Calculated properties

Within r2SCANh, ScAl7P8 [P-4m2] is found to have a formation energy of -0.8 eV atom⁻¹. trigonal NaAg3Ti2S6 [P31m] was studied in r2SCAN+rVV10, where its formation energy equals -0.9 eV atom⁻¹. monoclinic Ca2Ti3O8 [C2/m] was studied in r2SCAN+rVV10, where its formation energy equals -3.5 eV atom⁻¹. hexagonal YZrNbB6 [P6mm] was studied in r²SCAN, where its formation energy equals -0.9 eV atom⁻¹. GeS [Cmcm] was studied in r2SCAN+D4, where its formation energy equals -0.3 eV atom⁻¹. Experimentally, GeS (Pnma) has a formation enthalpy of -69 kJ/mol (298 K). tetragonal LiLuF4 [I41/amd] was studied in r²SCAN, where its formation energy equals -4.0 eV atom⁻¹. Within revTPSS, GaAl3 [Pm-3m] is found to have a formation energy of 0.0 eV atom⁻¹. Within r²SCAN, trigonal Cu2Ta2TeSe3 [P3m1] is found to have a formation energy of -0.5 eV atom⁻¹. Within r²SCAN, tetragonal CaAg2Sc2V2SiO12 [I41/acd] is found to have a formation energy of -2.7 eV atom⁻¹. Within HSE, La3Au3Bi3As [R3c] is found to have a formation energy of -1.0 eV atom⁻¹. Within r²SCAN, trigonal Rh6Sn5Bi [P31m] is found to have a formation energy of -0.4 eV atom⁻¹. Within r2SCAN+rVV10, CdZn3Se4 [P21] is found to have a formation energy of -0.8 eV atom⁻¹. Within r²SCAN, orthorhombic La4BiO4I [Cmmm] is found to have a formation energy of -3.1 eV atom⁻¹. Within r²SCAN, cubic MnCo3 [Fm-3m] is found to have a formation energy of -0.1 eV atom⁻¹. triclinic Sr2Sn2V4WMoO22 [P1] was studied in r²SCAN, where its formation energy equals -2.5 eV atom⁻¹. monoclinic Rb3Ba2W2O8(AsO4) [P21/m] was studied in r2SCAN0, where its formation energy equals -2.4 eV atom⁻¹. Within r2SCAN+rVV10, half-Heusler NbIrGe is found to have a formation energy of -0.7 eV atom⁻¹. orthorhombic Ba3BiN4 [Immm] was studied in r²SCAN, where its formation energy equals -0.7 eV atom⁻¹. GeSb2Te4 [C2/m] was studied in r2SCAN+rVV10, where its formation energy equals -0.1 eV atom⁻¹. In the lab, GeSb2Te4 (layered tetradymite-like, R-3m) shows a formation enthalpy of -79.14 kJ/mol (298 K, silver-saturated, extrapolated from 455-505 K, EMF of galvanic cells). β-B2O3 was studied in r2SCAN+rVV10, where its formation energy equals -2.6 eV atom⁻¹. In the lab, B2O3 (phase not stated) shows a formation enthalpy of -1263.6 kJ/mol (298 K). MgIn2Ga2O7 [P63mc] was studied in r²SCAN, where its formation energy equals -2.1 eV atom⁻¹. trigonal CuMg2Se6 [P-3] was studied in r2SCAN+rVV10, where its formation energy equals -0.7 eV atom⁻¹. Within GGA-PBEsol, rhombohedral BaPt2Au [R-3m] is found to have a formation energy of -0.5 eV atom⁻¹. orthorhombic Mn3Sb2S6 [Cmc21] was studied in r2SCAN+rVV10, where its formation energy equals -0.7 eV atom⁻¹. cubic SrNi3As3 [Pm-3] was studied in r²SCAN, where its formation energy equals -0.5 eV atom⁻¹. monoclinic Ba3Pb2Be4Ti4O17 [C2] was studied in r²SCAN, where its formation energy equals -2.9 eV atom⁻¹. Within GGA-PBEsol, tetragonal LiTi4N4 [I4/m] is found to have a formation energy of -1.6 eV atom⁻¹. tetragonal LiAlSe2 [I-42d] was studied in r2SCAN+rVV10, where its formation energy equals -1.2 eV atom⁻¹. Within r2SCAN+rVV10, cubic Hg3Sn [Pm-3m] is found to have a formation energy of 0.1 eV atom⁻¹. cubic Mn7Co [Im-3m] was studied in r²SCAN, where its formation energy equals 0.0 eV atom⁻¹. Within r2SCAN+U, monoclinic Sr3LaAgMn2O9 [Cc] is found to have a formation energy of -2.6 eV atom⁻¹. Within r²SCAN, cubic InGa3N4 [P-43m] is found to have a formation energy of -0.5 eV atom⁻¹.